DFT results

optB88-vdW run on InAl₅N₃P₃ (P3m1), germanium-for-phosphorus substitution (next to 3 Al and 1 In), site fraction 1/12 finished: density of states within about 0.4 eV of the Fermi level = 0.088 states/eV per atom
vdW-DF run on iridium platinum silicide IrPtSi (F-43m), (110) surface plane, 11.9-Å-thick slab finished: work function = 5.00 eV